Calculated properties

Formula, Case, Functional, Remark, Shortest Rh-I distance (center to ligand) [Å], Longest Rh-I distance (center to ligand) [Å], Smallest I-Rh-I angle [degrees], Largest I-Rh-I angle [degrees]
gaseous RhI4⁻, "singlet, anion of: rhodium tetraiodide", ωB97X-D3(BJ), a ground state's spin is unsure, 2.491, 2.567, 94, 165